{"formula": "AlGa2Mn5", "sg": "No. 139", "xc": "r²SCAN", "Poisson ratio": 0.18}
{"formula": "Ca3Cu2Ga9", "sg": "Immm", "xc": "r²SCAN", "Poisson ratio": 0.20, "universal anisotropy index": 0.24}